crystal, space group, case, method, density of states within about 0.2 eV of the Fermi level [states/eV per atom]
Y5NiAu4, "P4/mmm, No. 123", "(101) surface, 6.9 Å film", r²SCAN+rVV10, 0.711